First-principles data

Calculations on an Y-on-Sr substitution (YSr) in BaCa₃Sr₂ [No. 123] (1 in 8) with HSE06 (remark: doubtful: it includes the strain energy of another functional's geometry) yield a substitution energy of 0.59 eV.
With PBEsol, we obtain for Al₆Ni₂Pt₃Rh [No. 107] a volume per atom of 13.3 Å^3/atom.